Simulation summary

compound	symmetry	case	method	remark	substitution energy [eV]
TaN	P63/mmc	O substituting for N, 1 in 18	DFT-PBE	-	-0.38
2H graphite (C)	-	substitutional phosphorus impurity (site 1 of 2), 1 in 36	PET-OMat-S (machine-learned potential)	doubtful: it includes the strain energy of another functional's geometry	3.10
rhombohedral AlAsInSb	R3m	substitutional germanium impurity at the arsenic site, 1 in 7	MACE-MPA-0 (machine-learned potential)	-	0.82
monoclinic ordered InP0.6As0.4	Cm	substitutional tin impurity at the indium site (site 3 of 3), 1 in 15	PET-OMat-S (machine-learned potential)	-	0.46